Computed values

1. a single Bi adatom at an A step (with a square microfacet) of Al(111): transition-state theory on RPBE with r2SCAN+rVV10's prefactor (remark: the same calculation in r2SCAN+rVV10 missed its lab check on barriers; only a scale, as the barrier is under 3 kT) hop frequency per pathway on the terrace at 400 °C 7.2e+10 s⁻¹
2. isolated Au(ads) at step B (triangular microfacet) of Hf(0001): transition-state theory on PBEsol (remark: the same calculation in r2SCAN+rVV10 missed its lab check on barriers) hop frequency per pathway on the terrace at 25 °C 7.4e+08 s⁻¹, hop frequency per pathway on the terrace at 100 °C 3.3e+09 s⁻¹, hop frequency per pathway on the terrace at 250 °C 1.9e+10 s⁻¹, hop frequency per pathway on the terrace at 400 °C 4.8e+10 s⁻¹
3. single Ti atom adsorbed at an A-type, square-microfaceted step of Ag(111): transition-state theory on r2SCAN+rVV10 (remark: this method missed its lab check on barriers; the adatom is metastable, as it's lower once it enters or rearranges the surface; only a scale, as the barrier is under 3 kT) hop frequency per pathway on the terrace at 25 °C 1.4e+12 s⁻¹, hop frequency per pathway on the terrace at 100 °C 1.4e+12 s⁻¹, hop frequency per pathway on the terrace at 250 °C 1.5e+12 s⁻¹, hop frequency per pathway on the terrace at 400 °C 1.6e+12 s⁻¹
4. single Al atom adsorbed at an A-type, square-microfaceted step of Zr(0001): transition-state theory on RPBE with PBEsol's prefactor (remark: the same calculation in r2SCAN+rVV10 missed its lab check on barriers; the program warned about an electronic state; the slab's magnetism may be an artefact; only a scale, as the barrier is under 3 kT) hop frequency per pathway on the terrace at 250 °C 2.6e+11 s⁻¹, hop frequency per pathway on the terrace at 400 °C 4.7e+11 s⁻¹
5. single Cu adatom at a close-packed step on vicinal Au(100): transition-state theory on RPBE with r2SCAN+rVV10's prefactor (remark: the same calculation in r2SCAN+rVV10 missed its lab check on barriers) hop frequency per pathway on the terrace at 25 °C 17 s⁻¹, hop frequency per pathway on the terrace at 100 °C 3400 s⁻¹, hop frequency per pathway on the terrace at 250 °C 1.4e+06 s⁻¹, hop frequency per pathway on the terrace at 400 °C 3.8e+07 s⁻¹
6. single Au adatom at a close-packed step of fcc Co(100): transition-state theory on r2SCAN+rVV10 with RPBE's prefactor (remark: this method missed its lab check on barriers) hop frequency per pathway on the terrace at 25 °C 210000 s⁻¹, hop frequency per pathway on the terrace at 100 °C 5e+06 s⁻¹, hop frequency per pathway on the terrace at 250 °C 1.8e+08 s⁻¹, hop frequency per pathway on the terrace at 400 °C 1.3e+09 s⁻¹
7. isolated Pt(ads) at step B (triangular microfacet) of Ru(0001): transition-state theory on PBEsol (remark: the same calculation in r2SCAN+rVV10 missed its lab check on barriers) hop frequency per pathway on the terrace at 25 °C 4.4e+06 s⁻¹, hop frequency per pathway on the terrace at 100 °C 6e+07 s⁻¹, hop frequency per pathway on the terrace at 250 °C 1.2e+09 s⁻¹, hop frequency per pathway on the terrace at 400 °C 6.2e+09 s⁻¹
8. isolated Pt(ads) at step B (triangular microfacet) of Mg(0001): transition-state theory on RPBE with r2SCAN+rVV10's prefactor (remark: the same calculation in r2SCAN+rVV10 missed its lab check on barriers; the adatom is metastable, as it's lower once it enters or rearranges the surface; the prefactor is assumed, and may be tenfold off) hop frequency per pathway on the terrace at 25 °C 2e+09 s⁻¹, hop frequency per pathway on the terrace at 100 °C 7.9e+09 s⁻¹, hop frequency per pathway on the terrace at 250 °C 3.8e+10 s⁻¹, hop frequency per pathway on the terrace at 400 °C 9.2e+10 s⁻¹